Computed values

Fm-3m KCl(100)/I-42d CuAlS2(110) / r2SCAN+rVV10 / work of separation 0.333 J/m² / shortest distance across 2.30 Å / interface dipole -2.07 eV
Y/InAs(100) Schottky junction / r²SCAN / interface energy -3.17 J/m²